cubic Mg3CdTe4 (P-43m), Y_Cd, an ordered alloy by r2SCAN+rVV10 -> yttrium Bader net charge at a total defect charge of +1 1.87 e
bare bixbyite Y2O3(111), top Y atom (originally bonded to 5 O) carrying 3 OCH3 (the surface has 3 H on its O atoms), 1.94 nm² cell by r2SCAN+rVV10 -> atoms-in-molecules (AIM) Bader charge of Y 2.22 e, total Bader charge of the ligands -2.46 e, outward displacement Δz of the yttrium atom -0.06 Å, shortest Y–surface bond length 2.13 Å, remaining back-bond count of the Y atom to the surface 3
Y on Mo's site beside an adatom of H in free-standing monolayer 2H-MoS2 by HSE06 hybrid DFT (remark: the same atoms are lower as another defect; such sites, shapes and spins missed their lab check) -> Bader charge of the Y atom in charge state -1 1.76 e, separation between the H atom and its closest neighbour, S, for q = -1 1.35 Å, h_H above the outer atomic plane (q = -1) 1.19 Å, Bader charge of the H atom in charge state -1 0.06 e, overall spin moment when the charge is -2 0.0 μB, separation between the Y atom and its closest neighbour, S, for q = -2 2.58 Å
tetragonal BaTiO3 (P4mm), Y_Ti by r2SCAN meta-GGA (remark: the perfect host is probably unstable at 0 K) -> yttrium Bader net charge at a total defect charge of +1 2.19 e